{"compound": "polar o-Hf0.75Zr0.25O2 with 3.12% of the cations replaced by Ba and 1.56% of the O sites left vacant as compensation", "system": "stress-free, single Hf23Zr8BaO63 special quasirandom structure, lowest-barrier path found without constraints for polarization reversal in 32 formula units", "method": "r2SCAN meta-GGA", "remark": "not checked against measurements; may be too low", "polarization reversal barrier [meV per formula unit]": 55.5}
{"compound": "polar o-ZrO2 with 6.25% of the cations replaced by Nd and 1.56% of the O sites left vacant as compensation", "system": "(111) film with εxx = εyy = 0% in the film plane, one Zr30Nd2O63 SQS supercell, homogeneous reversal via space group Pbcm, O atoms traversing the cation planes", "method": "DFT-LDA", "remark": "not checked against measurements", "polarization reversal barrier [meV per formula unit]": 127.8, "energy of the switched state referenced to the as-built state, dopants staying on the same sites [meV per formula unit]": 3.5, "half the switched polarization along c [μC cm⁻²]": 66.0}
{"compound": "polar orthorhombic (Pca21) ZrO2 with Se on 3.12% of the anion sites", "system": "crossing pathway (O through the cation planes, via Pbcm), uniform ferroelectric switching in a Zr32O62Se2 supercell at zero stress", "method": "HSE06 on r2SCAN+rVV10 geometries", "remark": "not checked against measurements", "polarization reversal barrier [meV per formula unit]": 98.6}
{"compound": "Y-substituted wurtzite AlN (8.33% cation-site substitution)", "system": "(0001) film under -2% biaxial strain, one quasirandom Al44Y4N48 supercell, lowest of the unconstrained polarization-reversal paths found, 48 f.u. reversed", "method": "HSE06 on r2SCAN+rVV10 geometries", "remark": "not checked against measurements", "polarization reversal barrier [meV per formula unit]": 69.6}
{"compound": "Sn-substituted Pca2₁ ZrO2, 6.25% of cation sites", "system": "biaxially strained (+2%) (111) film, single Zr30Sn2O64 SQS, coherent polarization reversal through the tetragonal structure", "method": "r2SCAN meta-GGA", "remark": "not checked against measurements", "polarization reversal barrier [meV per formula unit]": 31.4, "energy of the switched state referenced to the as-built state, dopants staying on the same sites [meV per formula unit]": 8.0, "half the switched polarization along c [μC cm⁻²]": 40.7}
{"compound": "wurtzite AlN alloyed with Ca and Zr at 8.33% and 8.33% of the cation sites, respectively", "system": "Al40Ca4Zr4N48 SQS (one configuration), (0001) film strained biaxially by 0%, homogeneous +P to -P or reverse switching through the layered hexagonal structure", "method": "DFT (PBEsol)", "remark": "not checked against measurements", "polarization reversal barrier [meV per formula unit]": 319.7, "energy of the switched state referenced to the as-built state, dopants staying on the same sites [meV per formula unit]": 14.4, "half the switched polarization along c [μC cm⁻²]": 121.0}
{"compound": "Ti-substituted Pca2₁ Hf0.5Zr0.5O2, 12.5% of cation sites", "system": "biaxially strained (-2%) (001) film, single Hf14Zr14Ti4O64 SQS, coherent polarization reversal through the tetragonal structure", "method": "DFT (PBEsol)", "remark": "not checked against measurements", "polarization reversal barrier [meV per formula unit]": 69.3, "energy of the switched state referenced to the as-built state, dopants staying on the same sites [meV per formula unit]": 2.3, "half the switched polarization along c [μC cm⁻²]": 63.2}
{"compound": "polar orthorhombic (Pca21) HfO2 with Gd on 6.25% of the cation sites and compensating vacancies on 1.56% of the O sites", "system": "(111) film at +1% biaxial strain, one quasi-random Hf30Gd2O63 cell, uniform polarization reversal through the tetragonal structure", "method": "DFT-LDA", "remark": "not checked against measurements", "polarization reversal barrier [meV per formula unit]": 59.1, "energy of the switched state referenced to the as-built state, dopants staying on the same sites [meV per formula unit]": 18.9, "half the switched polarization along c [μC cm⁻²]": 49.5}
{"compound": "polar orthorhombic (Pca21) Hf0.5Zr0.5O2 with Er on 6.25% of the cation sites and compensating vacancies on 1.56% of the O sites", "system": "(111) film at -2% biaxial strain, one quasi-random Hf15Zr15Er2O63 cell, uniform polarization reversal with the polar and spacer layers swapping roles", "method": "DFT (PBEsol)", "remark": "not checked against measurements", "polarization reversal barrier [meV per formula unit]": 42.3, "energy of the switched state referenced to the as-built state, dopants staying on the same sites [meV per formula unit]": 19.0, "half the switched polarization along c [μC cm⁻²]": 53.3}
{"compound": "polar o-ZrO2 with 6.25% of the cations replaced by Ba and 3.12% of the O sites left vacant as compensation", "system": "(111) film under -2% biaxial strain, one quasirandom Zr30Ba2O62 supercell, lowest of the unconstrained polarization-reversal paths found, 32 f.u. reversed", "method": "r2SCAN+rVV10", "remark": "not checked against measurements; the path passes a structure below both polar states", "polarization reversal barrier [meV per formula unit]": 19.1}
{"compound": "polar o-Hf0.25Zr0.75O2 with 6.25% of the cations replaced by Y and 1.56% of the O sites left vacant as compensation", "system": "stress-free boundary conditions, one quasirandom Zr23Hf7Y2O63 simulation cell, whole-cell polarization switching that swaps polar and spacer layers", "method": "r2SCAN meta-GGA", "remark": "not checked against measurements", "polarization reversal barrier [meV per formula unit]": 37.4, "energy of the switched state referenced to the as-built state, dopants staying on the same sites [meV per formula unit]": 14.7, "half the switched polarization along c [μC cm⁻²]": 46.1}
{"compound": "wurtzite AlN with Zn on 8.33% of the cation sites and Ti on 8.33% of the cation sites", "system": "(0001) film at +2% biaxial strain, one quasi-random Al40Zn4Ti4N48 cell, uniform polarization reversal through the layered hexagonal structure", "method": "HSE06 on r2SCAN+rVV10 geometries", "remark": "not checked against measurements", "polarization reversal barrier [meV per formula unit]": 222.1}
{"compound": "polar orthorhombic (Pca21) HfO2 with La on 6.25% of the cation sites and compensating vacancies on 1.56% of the O sites", "system": "(001) film at +1% biaxial strain, one quasi-random Hf30La2O63 cell, uniform polarization reversal through the tetragonal structure", "method": "DFT (PBEsol)", "remark": "not checked against measurements; the tetragonal structure is no minimum here, so the path may pass by others", "polarization reversal barrier [meV per formula unit]": 75.2, "energy of the switched state referenced to the as-built state, dopants staying on the same sites [meV per formula unit]": 38.1, "half the switched polarization along c [μC cm⁻²]": 44.7}
{"compound": "Pca2_1 ZrO2:(La,Sc) with 6.25% La and 6.25% Sc on the cation sublattice and 3.12% charge-compensating V_O on the O sublattice", "system": "stress-free, single Zr28La2Sc2O62 special quasirandom structure, lowest-barrier path found without constraints for polarization reversal in 32 formula units", "method": "r2SCAN+rVV10", "remark": "not checked against measurements; a more distorted form of the stress-free polar phase is lower; the saddle is unconfirmed", "polarization reversal barrier [meV per formula unit]": 8.8}
{"compound": "Al- and H-doped o-Hf0.5Zr0.5O2 (Pca2₁), Al on 3.12% of cation sites and H on 1.56% of anion sites", "system": "stress-free, single Zr16Hf15AlO63H special quasirandom structure, lowest-barrier path found without constraints for polarization reversal in 32 formula units", "method": "DFT (PBEsol)", "remark": "not checked against measurements", "polarization reversal barrier [meV per formula unit]": 46.8}
{"compound": "Y,W-codoped polar orthorhombic Hf0.5Zr0.5O2 (Pca2₁) with 12.5% Y and 6.25% W on the cation sites", "system": "stress-free, single Hf13Zr13Y4W2O64 special quasirandom structure, lowest-barrier path found without constraints for polarization reversal in 32 formula units", "method": "DFT (PBEsol)", "remark": "not checked against measurements", "polarization reversal barrier [meV per formula unit]": 19.3}